NaFeNb2O6 (P4_2/nmc) was studied in DFT (r2SCAN), where its mass per unit volume equals 5.31 g cm⁻³, its energy above the convex hull of competing phases equals 101 meV atom⁻¹, its E_coh equals 6.00 eV atom⁻¹ and its density of states at the Fermi energy equals 0.37 per eV per atom.
SrPoSe3 (Pnma) was studied in vdW-DF-cx, where its magnetic moment equals 0.00 Bohr magnetons per atom.
AlSiCN (P3m1) (temperature: 300) was studied in Boltzmann equation in r²SCAN, where its lattice thermal conductivity (κ_xx + κ_yy + κ_zz)/3 at 300 K in r2SCAN equals 294.9 W/mK, its r2SCAN BTE phonon thermal conductivity κ_ph in the direction of poorest heat conduction at 300 K equals 233.46 W/mK, its lattice thermal conductivity anisotropy ratio κ_max/κ_min at 300 K (BTE, r2SCAN) equals 1.39, its mean ratio of phonon line width to phonon frequency at 300 K (DFT-BTE, r2SCAN) equals 0.18 % and its relative coherence contribution to the lattice thermal conductivity at 300 K (BTE, r2SCAN) equals 0.03 %.
Zr2NbCd3 (P4/mmm) was studied in DFT (r2SCAN), where its ΔE_f equals -0.05 eV atom⁻¹.
Within DFT (r2SCAN), the (0001) surface of Mg4O (R-3m) is found to have a WF of 4.01 eV.
Within r²SCAN+rVV10, Li2Zn2InGa5As8 (Pmm2) is found to have a magnetic moment of 0.00 Bohr magnetons per atom.
The (110) surface of HgAsP (Pna2_1) was studied in DFT (r2SCAN), where its specific surface energy equals 0.28 J m⁻².
Within DFT (r2SCAN), YBi7Mo4O24 (P1) is found to have a bulk modulus K of 52 GPa.
Within DFT (r2SCAN), inverse perovskite Sc3InN is found to have a product λ⟨ω²⟩ of EPC constant and mean square phonon frequency in r2SCAN, with any SOC correction of 210 meV² and an α²F-weighted log-average phonon energy from r2SCAN, including any correction for SOC of 30.5 meV.
The (12-32) surface of Ca3BiTe2 (P-3m1) was studied in r²SCAN+rVV10, where its specific surface energy equals 0.61 J m⁻².
ZrW3O8 (P3m1) was studied in r²SCAN+U, where its magnetic moment equals 0.00 Bohr magnetons per atom.
CdI2-type zirconium diselenide was studied in optB86b-vdW, where its magnetic moment equals 0.00 Bohr magnetons per atom.
GaAl3As4 (P3m1) was studied in Boltzmann equation in r²SCAN, where its relative coherence contribution to the lattice thermal conductivity at 300 K (BTE, r2SCAN) equals 0.00 %, its lattice thermal conductivity anisotropy ratio κ_max/κ_min at 300 K (BTE, r2SCAN) equals 1.49, its r2SCAN BTE phonon thermal conductivity κ_ph in the direction of poorest heat conduction at 300 K equals 35.69 W/mK, its mean ratio of phonon line width to phonon frequency at 300 K (DFT-BTE, r2SCAN) equals 0.30 % and its lattice thermal conductivity (κ_xx + κ_yy + κ_zz)/3 at 300 K in r2SCAN equals 47.4 W/mK.
Within r²SCAN+U, Cs2CoTeO6 (P-3m1) is found to have a ΔE_f of -1.39 eV atom⁻¹.
Ca2Ru2O7 (Ima2) was studied in r²SCAN, with HSE06's ε∞, where its top of the phonon spectrum at Γ with the LO–TO correction applied equals 820 cm^-1 and its maximum refractive index n over all polarization directions equals 2.81.
chalcopyrite zinc germanium phosphide was studied in r²SCANh, where its theoretical band-gap energy equals 1.92 eV. In the lab, it shows a band gap of 2.2 eV (chalcopyrite, 0 K, direct).